With PET-OMat-S (machine-learned potential), we obtain for Al3BP4 (space group P63mc, No. 186) a mixing enthalpy with respect to P63mc BP and P63mc AlP of 122.0 meV/atom.